DFT results

crystal  system  functional  remark  ¹⁷O quadrupole coupling C_Q (eQV_zz/h) [MHz]
amorphous InGaZnO₄ cooled from the melt at 270 K/ps  O atom (bonded to 2 In and 1 Ga; 3.02 Å from the defect) at an O vacancy (charge 0; the missing O was bonded to 2 In and 1 Zn; nearest metals Zn at 1.7 Å, In at 1.8 Å, In at 2.3 Å, Ga at 3.2 Å and Ga at 3.2 Å)  HSE06 on r²SCAN geometries  such values missed their lab check; a learned potential made the glass  5.22